a (010)-oriented TiZrSi2 surface (space group Pmc21, orthorhombic) (10.3 Å film) was studied in PET-OMat-S (machine-learned potential), where its E_surf equals 2.14 J m-2. Within DFT (PBE), the (10-10) surface of Pt2Al3 (space group P-3m1) (14.6 Å film) (remark: doubtful: it includes the strain energy of another functional's geometry) is found to have an E_surf of 1.82 J m-2. Within DFT (PBE), a (110)-oriented zincblende gallium antimonide surface (11.0 Å film) is found to have an E_surf of 0.46 J m-2. Within DFT-LDA, the (11-20) surface of PbSbAsO6 (space group P312) (5.1 Å film) (remark: doubtful: it includes the strain energy of another functional's geometry) is found to have an E_surf of 0.85 J m-2. The (11-20) surface of PbSnSeTe (space group R3m) (8.8 Å film) was studied in DFT (PBEsol), where its E_surf equals 0.33 J m-2. a (11-20)-oriented WTaN2 surface (space group P-6m2, hexagonal) (5.8 Å film) was studied in PET-OMAD-S (machine-learned potential), where its E_surf equals 2.39 J m-2. a (11-20)-oriented Zn2AsBr surface (space group R3m, rhombohedral) (8.1 Å film) was studied in SevenNet-0 (machine-learned potential), where its E_surf equals 0.13 J m-2. Within PET-MAD-S 1.6 (machine-learned potential), a (110)-oriented zincblende cadmium selenide surface (8.8 Å film) is found to have an E_surf of 0.35 J m-2. Within revPBE, the (10-11) surface of AuAg2 (space group P-3m1) (7.2 Å film) (remark: doubtful: it includes the strain energy of another functional's geometry) is found to have an E_surf of 0.57 J m-2. The (11-20) surface of CaV2As2 (space group P-3m1) (5.9 Å film) was studied in PET-OMat-S (machine-learned potential), where its E_surf equals 0.92 J m-2. a (11-20)-oriented Al2PAs surface (space group R3m, rhombohedral) (9.9 Å film) was studied in PET-OMAD-S+D3(BJ) (machine-learned potential), where its E_surf equals 1.15 J m-2. Within DFT (PBE), a (010)-oriented Pt5PdGe3 surface (space group Amm2, orthorhombic) (11.6 Å film) (remark: doubtful: it includes the strain energy of another functional's geometry) is found to have an E_surf of 1.26 J m-2.